Q: What does PET-MAD-S 1.6 (machine-learned potential) give for Lu$_{2}$ScInN$_{4}$ [P4/mmm, tetragonal]?
A: The volume is 12.6 Å³/atom.